compound, symmetry, case, theory, V/N [Å^3/atom]
BaPtCl6, "P-1, #2", no spin, r2SCAN+rVV10, 26.5